- Cd3Zn5S2Se4Te2 (Cm, #8): DFT (r2SCAN) hole effective mass mh* harmonically averaged over directions 0.262 m₀, energy of mixing ΔE_mix (reference states: Cd4SSe2Te and Zn4SSe2Te, both in space group Amm2) 19.67 meV per atom
- In2Y6N (Fm-3m, #225): DFT (r2SCAN) formation energy -0.78 eV per atom
- Pt9Mn2Hf (P4/mmm, #123), Va_Mn (q = 0) defect, 24-atom cell: DFT (PBEsol) electronic DOS in a window of about ±0.4 eV centered on the Fermi energy 0.774 states/eV per atom, DOS spin polarization near EF 23.42 %, net spin magnetisation per cell 11.75 μ_B, largest on-site spin moment 3.828 μ_B
- In4Sn5 (I4/mmm): r²SCAN+rVV10 (remark: doubtful) electronic DOS in a window of about ±0.4 eV centered on the Fermi energy 0.444 states/eV per atom
- CaTi2O4-type magnesium aluminium oxide, H_O defect (next to 4 Al), 1 in 40: DFT (r2SCAN) substitution energy E_sub 7.95 eV
- NaKPH (P3m1, #156): DFT (r2SCAN) formation energy -0.42 eV per atom
- NbFeIrAl (F-43m), neutral Nb vacancy, 32-atom cell, from the pure elements: DFT (LDA) E_form 1.99 eV
- (100) FeNbGe surface (Pnma, #62), 12.5 Å film: r²SCAN+rVV10 surface energy 2.97 J/m^2
- In3PSb2 (P3m1, #156), Sn_P defect (site 2 of 2), 1 in 6: hybrid DFT (HSE06) calculated largest spacing between adjacent energy levels near the Fermi level 0.229 eV, calculated energy gap between occupied and unoccupied states 0.000 eV
- Pd8Si2P (P-1, #2), Pd_Si (q = 0) defect, 33-atom cell: hybrid DFT (HSE06) electronic DOS in a window of about ±0.4 eV centered on the Fermi energy 0.310 states/eV per atom
- AuAg (P-3m1), (10-10) surface, 9.9 Å film: hybrid DFT (HSE06) electronic DOS in a window of about ±0.2 eV centered on the Fermi energy 0.267 states/eV per atom
- SrAu3Zn2 (P6/mmm): PET-OMAD-S (machine-learned potential) elastic stiffness coefficient c44 36.70 GPa, VRH Poisson's ratio 0.354
- CaOCl (C2/m, #12), 2D sheet, 2 layers: r²SCAN+D3(BJ) hole effective mass mh* harmonically averaged over directions 1.746 m₀
- Ga2CuPtCa (I-4m2, #119): DFT (PBEsol) electronic DOS in a window of about ±0.2 eV centered on the Fermi energy 0.490 states/eV per atom
- Al3Cu4 (R3m, #160): optB88-vdW (remark: doubtful) electronic DOS in a window of about ±0.4 eV centered on the Fermi energy 0.266 states/eV per atom
- NbCa2N3 (C2/c, #15): MS1 formation energy -1.21 eV per atom
- (110) L10 HgPt surface, 16.8 Å film: DFT (r2SCAN) electron work function 4.73 eV
- Zn3Y2Mg (P-3m1, #164), Ti_Y defect (site 3 of 3), 1 in 12: hybrid DFT (HSE06) substitution energy E_sub 1.14 eV
- Al4Pt5Cu3Ru2 (Amm2, #38): DFT (r2SCAN) V/N 14.1 A^3/atom
- Rh6Al2B (Fm-3m), In substituting for Al, 1 in 8: DFT (r2SCAN) electronic DOS in a window of about ±0.4 eV centered on the Fermi energy 0.708 states/eV per atom
- (010) YbNi surface (Pnma, #62), 9.7 Å film: BEEF-vdW electron work function 3.47 eV
- Pt4MgCa2Ge3 (C222, #21): DFT (r2SCAN) lattice parameter along the a axis 5.794 Å, lattice parameter b 6.138 Å, lattice constant c 10.64 Å
- CsH4AlO2F4 (C2/c), neutral H vacancy (site 2 of 2), 24-atom cell: HSE12 (remark: doubtful: differences from other cells or methods may come from unequal k-meshes, smearings or other settings) largest on-site spin moment 0.769 μ_B
- (001) Fe4ScP2 surface (P42/mnm, #136), 7.0 Å film: hybrid DFT (HSE06) (remark: doubtful: it includes the strain energy of another functional's geometry) surface energy 1.43 J/m^2